We ran rVV10 on P substituting for S (site 3 of 3) in Pt2S3 in C2/m (1 in 18) (remark: doubtful) and found that its substitution energy is 0.19 eV.
When a Ge atom occupying a S lattice site in CuAu-ordered CuInS2 (1 in 16) is calculated with MACE-MPA-0+D3(BJ) (machine-learned potential), the substitution energy is 1.96 eV.
When Sn substituting for Sb (site 2 of 2) in SbS2 in C2/m (1 in 12) is calculated with GAM (remark: doubtful: it includes the strain energy of another functional's geometry), the substitution energy is 0.34 eV.
When Ge substituting for Ga in NbAgGa2 in P4/mmm (1 in 16) is calculated with r2SCAN+rVV10, the substitution energy is 0.54 eV.
When La substituting for Y in YSc2Pd4In in R-3m (1 in 4) is calculated with HSE, the substitution energy is 0.70 eV.
When a Ga atom occupying a Si lattice site in ordered Si0.5Ge0.5 in Pmmn, orthorhombic (1 in 16) is calculated with r²SCAN, the substitution energy is 0.28 eV.
When a Se atom occupying a N lattice site in Ti4N2AsSb in P-6m2, hexagonal (1 in 8) is calculated with r²SCAN, the substitution energy is 2.89 eV.
When Re substituting for Zr in rock-salt ZrN in Fm-3m (1 in 16) is calculated with HSE, the substitution energy is 5.06 eV.
We ran r²SCAN on a Bi atom occupying a Ge lattice site in Sr3GeO in Imma, orthorhombic (1 in 8) and found that its substitution energy is -0.50 eV.
When a Lu atom occupying a Sc lattice site in SrSc2O4 in Cmcm, orthorhombic (1 in 12) is calculated with MS-PBEl (remark: doubtful: it includes the strain energy of another functional's geometry), the substitution energy is 0.25 eV.
We ran GGA-PBEsol on an Al atom occupying a Si lattice site (site 1 of 2) in HfWSi2C4 in P3m1, trigonal (1 in 8) and found that its substitution energy is 0.70 eV.
When a Cr atom occupying a Co lattice site in Cu2CoSiO5 in C2/m, monoclinic (1 in 4) is calculated with GGA-PBEsol, the substitution energy is -2.22 eV.
When a Ti atom occupying a Mn lattice site (8-fold site) in MnFe5Ge3 in P-31m, trigonal (1 in 4) is calculated with SevenNet-0 (machine-learned potential), the substitution energy is -1.15 eV.
When a Se atom occupying a S lattice site in ordered Cs1.5Rb0.5S in P-4m2, tetragonal (1 in 16) is calculated with MACE-MPA-0 (machine-learned potential), the substitution energy is -0.21 eV.
We ran MS2 on a Rb atom occupying a Ba lattice site in K2BaBiH in P2/m, monoclinic (1 in 6) (remark: doubtful: it includes the strain energy of another functional's geometry) and found that its substitution energy is 1.09 eV.
When a Si atom occupying a Bi lattice site (next to 6 Cu) in AuCu5Sn4Bi2 in P3m1, trigonal (1 in 6) is calculated with optPBE-vdW, the substitution energy is 0.38 eV.